DFT results

ωB97M-V/SMD//B3LYP-D4 with no outer waters predicts that aqueous [Ta(C5H8NO4)(OH)4(H2O)] (octahedral, singlet, ligand bound by 1 carboxyl O, protonated at amine N; ligand, in any protonation state: L-glutamate) has an intrinsic atomic orbital (IAO) charge of the Ta atom of 2.00 e, an intrinsic atomic orbital charge on the L-glutamate ligand of -0.55 e, a mean partial charge per coordinated hydroxide in the intrinsic atomic orbital basis of -0.39 e, an aqua ligand charge (IAO) of 0.11 e and an IAO partial charge of the most positively charged hydrogen atom of 0.434 e.